Computed values

r²SCAN+rVV10 gives the (100) surface of Cs8TlPb8Br23 in Cm (remark: perhaps lowered by a distortion) a γ_surf of 0.21 J m-2.

r2SCAN predicts that AlAu₄O₂ in #166 has a formation enthalpy of -1.16 eV/atom.

r2SCAN gives V₃Sc₂Si₄ in #62 a formation enthalpy of -0.77 eV/atom.

r²SCANh gives AlZnBO₄ in #62 a calculated smallest direct band-gap energy Eg,dir of 6.08 eV, a calculated density of 4.56 g/cm3 and an energy relative to competing phases of 40 meV per atom.